According to HSE06 on r2SCAN geometries, an O atom (bonded to 4 Zn; 2.97 Å from the defect) at an O vacancy (charge +2; the missing O was bonded to 1 In, 1 Ga and 2 Zn; nearest metals Ga at 2.4 Å, In at 2.5 Å, Zn at 2.5 Å, Zn at 2.8 Å and Ga at 3.2 Å) in a-InGaZnO$_{4}$ (low density, 5.53 g/cc) (remark: such values missed their lab check; a learned potential made the glass) has a quadrupole coupling C_Q of ¹⁷O of 2.95 MHz.